First-principles data

With HSE06 on r2SCAN geometries, we obtain for an O atom (bonded to 2 In, 1 Ga and 1 Zn; 3.69 Å from the defect) at an O vacancy holding one H (charge +1; as H on metal; the missing O was bonded to 1 In and 2 Ga; nearest metals Ga at 1.9 Å, Ga at 2.1 Å, In at 2.3 Å, Zn at 2.8 Å and Zn at 3.1 Å) in InGaZnO$_{4}$ with an amorphous structure (remark: such values missed their lab check; a learned potential made the glass; includes a lasting rearrangement of the glass) a quadrupole coupling C_Q of ¹⁷O of 5.02 MHz.